Simulation summary

Crystal	Symmetry	Theory	Remark	Lowest optical phonon at the zone centre (negative if imaginary) [cm⁻¹]
TiVMn4	P-3m1	SevenNet-0 (machine-learned potential)	-	78.20
Si3Bi4	P-43m	DFT (PBEsol)	-	36.85
HgAu2SiS3Se	Cm	MACE-MPA-0 (machine-learned potential)	doubtful: it relaxed to a cell whose proportions differ from the given one's by over 8%	20.36
GaZnRhIr	F-43m	DFT (r2SCAN)	-	162.6